Calculated properties

## BaCdOS (P63mc)
r2SCAN shifted to the HSE06 gap results
direct optical absorption onset E_onset at 1 μm⁻¹: 3.07 eV
calculated absorption onset relative to the band gap: 0.04 eV
direct optical absorption onset E_onset at 10 μm⁻¹: 3.74 eV
absorption coefficient at 589 nm from direct transitions: 0.00 per μm
ideal solar cell efficiency η (thickness L = 0.5 μm, direct absorption): 3.8 %